When Pb2P2Se6 (space group P21/c) is calculated with r2SCAN+rVV10 shifted to the HSE06 gap, the refractive index at long wavelengths is 3.03, the electronic permittivity is 9.20, the refractive index at 589 nm is 3.43, the birefringence at long wavelengths is 0.069, the birefringence at 589 nm is 0.095 and the onset of direct absorption at 1 per μm is 2.57 eV.
When C$_8$H$_{20}$N$_4$P$_2$S$_2$ (space group P2$_1$/c) is calculated with DFT-HSE06, the calculated least direct gap is 3.89 eV and the calculated band gap with spin-orbit coupling is 3.84 eV.
When Tb5Si3C (space group P63/mcm) is calculated with DFT-r2SCAN, the plasma frequency is 1.92 eV, the rms Fermi velocity is 2.01 ×10⁵ m/s, the resistivity times mean free path is 30.0 ×10⁻¹⁶ Ω m², the lowest plasma frequency is 1.15 eV, the highest plasma frequency is 2.90 eV and the resistivity times mean free path along best axis is 14.7 ×10⁻¹⁶ Ω m².
When C$_{14}$H$_{12}$N$_4$PbS$_2$ (space group Pc) is calculated with r2SCAN+rVV10, the mean Bader basin volume (Pb) is 25.3 Å³, the mean Bader basin volume (C) is 10.5 Å³, the mean Bader basin volume (N) is 17.1 Å³, the mean Bader basin volume (H) is 6.6 Å³ and the mean Bader basin volume (S) is 31.1 Å³.
We ran DFT-r2SCAN on Ba$_2$CaBiO$_6$ (space group Fm$\bar{3}$m) and found that its interband ε2 (3 eV) is 0.01 and its interband ε2 (5 eV) is 1.1.
When Mg$_2$Zn$_3$Sn (space group P6$_3$/mmc) is calculated with DFT-r2SCAN, the reflectance (450 nm) is 72 %, the reflectance (550 nm) is 68 %, the reflectance (633 nm) is 71 % and the reflectance (650 nm) is 72 %.
We ran DFT-r2SCAN on ScMg3 (space group Pm-3m) and found that its interband ε2 (3 eV) is 14 and its interband ε2 (5 eV) is 4.8.
When La5Ga2Sn2 (space group Cmce) is calculated with DFT-r2SCAN, the states at the Fermi level is 0.64 per eV per atom.
When La$_2$Ir$_4$AuGe$_3$ (space group P$\bar{4}$m2) is calculated with DFT-r2SCAN, the bulk modulus is 160 GPa.
We ran DFT-r2SCAN on Ag$_3$AsO$_4$ (space group P$\bar{4}$3n) and found that its gap slope with pressure is -12.0 meV/GPa, its calculated gap slope with log volume is 1.04 eV, its calculated least direct gap slope with log volume is 0.95 eV and its hydrostatic bulk modulus is 86.4 GPa.
When ordered La$_2$In$_{0.75}$Ga$_{0.25}$ (space group Cmc2$_1$) is calculated with DFT-r2SCAN, the electrons per atom (filled shells, La 5d) is 2.2, the band centre from the Fermi level (filled shells, La 5d) is -1.36 eV, the electrons per atom (filled shells, La 4f) is 0.1, the band centre from the Fermi level (filled shells, La 4f) is -0.88 eV, the electrons per atom (filled shells, In 5s) is 1.2 and the band centre from the Fermi level (filled shells, In 5s) is -5.33 eV.
We ran DFT-r2SCAN on CuAu3Zn2 (space group Cmmm) and found that its permittivity at 633 nm (ε1) is -15 and its permittivity at 633 nm (ε2) is 3.3.